DFT results

| Crystal | Symmetry | Functional | Energy of the cheapest swap of two unlike atoms [eV] |
|---|---|---|---|
| Cu2ZnSiSe4 | Pmn21 | r²SCAN | 0.18 |